{"formula": "PtScMgSi", "sg": "P6₃mc, no. 186", "case": "(101̄0) slab, 11.2 Å thick film", "xc": "PBEsol", "γ_surf [J/m2]": 1.50}
{"formula": "GaInSbAs", "sg": "R3m, no. 160", "case": "(112̄0) slab, 4.4 Å thick film", "xc": "PBE+D3(BJ)", "IP [eV]": 4.97}
{"formula": "MnS (manganous sulfide)", "sg": "R3̄m, no. 166", "case": "neutral C in an interstitial position (Cᵢ), supercell size: 28 atoms", "xc": "LDA", "net spin magnetisation per cell [μ_B]": 2, "highest spin magnetic moment among all atomic sites [μ_B]": 4.436}
{"formula": "hexagonal molybdenum monophosphide", "case": "(112̄0) slab, 11.4 Å thick film", "xc": "PBE", "γ_surf [J/m2]": 2.35}
{"formula": "ScNbGa2Sb2", "sg": "Amm2", "xc": "PBEsol", "DOS within ~0.2 eV of EF [states/eV per atom]": 0.356}
{"formula": "Pb₂SSe", "sg": "R3̄m, no. 166", "case": "neutral Pb vacancy defect (Vac_Pb), 28-atom host supercell, chemical potentials taken from the elemental phases", "xc": "r2SCAN", "remark": "doubtful", "defect formation energy [eV]": 2.23}
{"formula": "HfS₃ (hafnium trisulphide)", "sg": "P2₁/m, no. 11", "xc": "LDA", "volume per atom [Å³/atom]": 19.2}
{"formula": "InGa2N3", "sg": "I-4m2", "case": "neutral In vacancy, 30-atom cell, from the pure elements", "xc": "PET-OMat-S (machine-learned potential)", "defect formation energy [eV]": 5.55}
{"formula": "Hf₅Sr", "sg": "P2/m, no. 10", "xc": "PET-OMat-S (machine-learned potential)", "enthalpy of formation [eV/atom]": 0.35}
{"formula": "GeBi₂Te₄", "sg": "R3̄m, no. 166", "case": "atomically thin sheet, 2L", "xc": "r2SCAN+rVV10", "IP [eV]": 5.04}
{"formula": "K2ZrWO6", "sg": "P4/mmm", "xc": "PBE", "remark": "doubtful", "DOS within ~0.4 eV of EF [states/eV per atom]": 0.086}
{"formula": "ZnHg₂TeS₂", "sg": "Imm2, no. 44", "case": "(100) slab, 6.4 Å thick film", "xc": "PBE", "γ_surf [J/m2]": 0.20}
{"formula": "Sn₂ZrSrBa₂O₉", "sg": "P3m1, no. 156", "xc": "PBE", "enthalpy of formation [eV/atom]": -2.56}
{"formula": "Al₂PAs", "sg": "Pm, no. 6", "case": "Te at the As position (Te_As) (site 2 of 3), site fraction 1/6", "xc": "PBE", "remark": "doubtful", "net spin magnetisation per cell [μ_B]": 0.261, "highest spin magnetic moment among all atomic sites [μ_B]": 0.004}
{"formula": "Ca₂SeTe", "sg": "R3m, no. 160", "case": "Br at the Se position (Br_Se), 25% Br-doped", "xc": "r2SCAN", "remark": "doubtful", "computed widest band gap in the vicinity of the Fermi level [eV]": 2.710, "computed HOMO-LUMO gap [eV]": 0.000}
{"formula": "Ni₇IrGe₂Si₆", "sg": "Pm, no. 6", "case": "neutral Si-on-Ge antisite defect (Si_Ge) (next to 1 Ir, 5 Ni and 2 Si), supercell size: 32 atoms", "xc": "PBE", "DOS within ~0.4 eV of EF [states/eV per atom]": 0.298}
{"formula": "hcp nickel", "case": "(101̄0) slab, 4.2 Å thick film", "measured": "bulk Ni (Fm-3m): band gap = 0 eV (a metal, no gap)", "xc": "r2SCAN+rVV10", "computed bandgap energy [eV]": 0.00}
{"formula": "FeNi₃", "sg": "Pmmn, no. 59", "case": "(100) slab, 8.0 Å thick film", "xc": "PBEsol", "net magnetic moment μ [Bohr magnetons per atom]": 1.17}
{"formula": "TiHf3NbC5", "sg": "Cm", "case": "neutral C vacancy (site 4 of 5), 30-atom cell", "xc": "PBEsol", "DOS within ~0.4 eV of EF [states/eV per atom]": 0.247}
{"formula": "W₂Se₃Te", "sg": "P3m1, no. 156", "case": "neutral Se vacancy defect (Vac_Se) (site 2 of 3), supercell size: 24 atoms", "xc": "HSE06@PBE", "computed widest band gap in the vicinity of the Fermi level [eV]": 0.989, "computed HOMO-LUMO gap [eV]": 0.989}
{"formula": "In₂Pd", "sg": "I4/mmm, no. 139", "case": "(010) slab, 9.1 Å thick film", "xc": "r2SCAN", "work function φ [eV]": 4.36}
{"formula": "Mg₃Sb₂As₂P₂", "sg": "Cmm2, no. 35", "case": "Si at the As position (Si_As), 12.5% Si-doped", "xc": "PBEsol", "lattice parameter a [Å]": 8.624, "length of lattice vector b [Å]": 8.838, "c lattice constant [Å]": 6.233, "mean distance between the dopant and its 5 nearest neighbours [Å]": 2.759, "relative change in mean atomic volume [%]": -0.352}
{"formula": "PtK₂C₂", "sg": "P3̄m1, no. 164", "case": "(112̄0) slab, 5.1 Å thick film", "xc": "PBEsol", "γ_surf [J/m2]": 0.30}
{"formula": "rock-salt LaSe", "sg": "Fm-3m", "case": "(110) surface, 10.6 Å film", "xc": "rev-vdW-DF2", "work function φ [eV]": 2.84}